Calculated properties

Within DFT-r2SCAN, SrPr2Sc2O7 (I4/mmm) is found to have a V/N of 14.1 Å3/atom. TaO2(OCN) (Pc) was studied in DFT-r2SCAN, where its ε∞ equals 3.83, its wavenumber of the softest optical phonon equals 35 cm^-1, its top of the phonon spectrum at Γ with the LO–TO correction applied equals 2400 cm^-1 and its total bandwidth of hyperbolic dispersion equals 701 cm^-1. Within DFT-r2SCAN, Na2Nb4O11 (Cmm2) is found to have an enthalpy of formation of -2.79 eV/atom. ordered BiBr0.5Cl0.5 (Cm) was studied in optB86b-vdW, where its V/N equals 33.3 Å3/atom. Re5RuB2 (Cm) was studied in DFT-r2SCAN, where its enthalpy of formation equals -0.22 eV/atom. MgMo3SeS3 (P1) was studied in DFT-r2SCAN, where its r2SCAN starting-point direct band gap equals 1.48 eV. Within DFT-r2SCAN, Ti2VFe4Al (P4/mmm) is found to have an enthalpy of formation of -0.24 eV/atom. Within DFT-r2SCAN, Rb2Hf2SnO7 (P-1) is found to have a calculated Eg of 3.87 eV. Cs2YInCl6 (Fm-3m) was studied in r2SCAN+rVV10, where its calculated Eg equals 3.34 eV. AlGeF5 (P21) was studied in DFT-r2SCAN, where its V/N equals 12.6 Å3/atom. CaAlSn (P3m1) was studied in DFT-r2SCAN, where its net magnetic moment μ equals 0.00 Bohr magnetons per atom. barium dicarbide (R-3m) was studied in r2SCAN+rVV10, where its ρ equals 3.80 g/cc and its E_coh per atom equals 5.95 eV/atom. Experiment gives BaC2 (tetragonal, I4/mmm) a density of 3.895 g/cm³ (X-ray).